First-principles data

At the r²SCAN molecular dynamics level, the recoil ejection of Mo from the surface of Mo(110), with half a layer of O in threefold hollows (2×1) (kick along the outward normal to the Mo atom, which has 10 Mo-Mo and 1 Mo-O bonds to the surface and lies 1.20 Å below the highest atom, 1.12 nm² cell at 0 K, one trajectory after a recoil of 9.246 eV) shows a restoring force F acting on the recoiling Mo atom at 13.78 fs of 4.17 eV/Å, a restoring force F acting on the recoiling Mo atom at 25.75 fs of 2.47 eV/Å, a restoring force F acting on the recoiling Mo atom at 41.68 fs of 1.99 eV/Å, a restoring force F acting on the recoiling Mo atom at 59.28 fs of 1.82 eV/Å, a restoring force F acting on the recoiling Mo atom at 77.28 fs of 1.72 eV/Å and a restoring force F acting on the recoiling Mo atom at 98.28 fs of 2.23 eV/Å.